Computed values

[DFT-HSE06] AcScTeO6(11-20) (P312), 10.7 Å thin film: surface energy = 1.2 J/m2
[PBEsol+DMFT] Cs3CoH6(110) (Fm-3m), 9.3 Å thin film: largest lasting moment of a d shell in the paramagnet = 0.036 μB, largest instantaneous moment of a d shell = 1.195 μB
[HISS] Ga2V2O7(110) (C2/m), 4.9 Å thin film: largest spin moment on one atom = 0.798 μB
[optB88-vdW] Ag8Al(001) (I4/mmm), 6.1 Å thin film: work function = 4.4 eV
[MS-PBEl] AgAlSe2 (P-4m2), Pb substituting for Ag, 1 in 8 (remark: doubtful: it includes the strain energy of another functional's geometry): substitution energy = 1.6 eV
[r2SCAN+D3(BJ)] Cs3NaTe4 (Immm): volume = 48 Å³/atom
[vdW-DF3-opt1] TiCu2Sb (P4/mmm), As substituting for Sb, 1 in 8: density of states within about 0.4 eV of the Fermi level = 0.489 states/eV per atom
[DFT-HSE06] YB (R-3m), neutral Y interstitial (Y_i), 28-atom cell, B-rich growth conditions (remark: doubtful: it includes the strain energy of another functional's geometry): formation energy = 5.5 eV
[DFT-HSE06] Ba2ZnO3 (C2/c), P dopant on an O site (PO) (site 3 of 4), 1 of 12 replaced: calculated widest gap near the Fermi level = 1.974 eV, calculated gap between filled and empty levels = 1.125 eV, net spin moment of the cell = 1 μB, largest spin moment on one atom = 0.343 μB
[r2SCAN+rVV10] Zr3GeO8 (I-42m), As substituting for Ge, 1 in 4: net spin moment of the cell = 1 μB, largest spin moment on one atom = 0.174 μB
[DFT-r2SCAN] MgCdHg2Te4 (I-42m), Ga dopant on a Hg site (GaHg), 1 of 8 replaced: substitution energy = 0.3 eV
[MGGAC] La3RhIn3Sn2 (P-62m): density of states within about 0.2 eV of the Fermi level = 0.344 states/eV per atom
[MGGAC] Zr2Rh2In(100) (P4/mbm), 3.7 Å thin film: calculated band gap = 0.0 eV
[r2SCAN+D3(BJ)-ATM+SOC] La2Cu2AlGa5 (Amm2): density of states within about 0.4 eV of the Fermi level = 0.311 states/eV per atom, energy of mixing from LaCuGa3 and LaCuAl3 in the I4mm structure = 14.50 meV/atom
[DFT-r2SCAN] CdCo2F6 (P-31m): calculated band gap = 1.8 eV
[DFT-r2SCAN] MgHg4Te5 (R3m): volume = 35 Å³/atom